Calculated properties

When monoclinic Cu4GeS8SiZn2 (space group C2, no. 5) is calculated with PET-OMAD-S (machine-learned potential), the shear sound speed (polycrystalline) is 2.846 km s⁻¹ and the ΘD (elastic) is 362.9 K. When monoclinic GeInTe3(010) surface (space group P2_1/m, no. 11) (film 6.4 angstroms in thickness) is calculated with DFT-HSE06, the WF is 5.55 eV. When tetragonal CrFeNbTa (space group P4mm, no. 99) is calculated with DFT-HSE06 (remark: doubtful: it includes the strain energy of another functional's geometry), the enthalpy of formation is 0.24 eV per atom. When tetragonal Ag4Zn5 (space group I4/mmm, no. 139) is calculated with DFT-PBEsol, the volume is 15.1 Å^3/atom.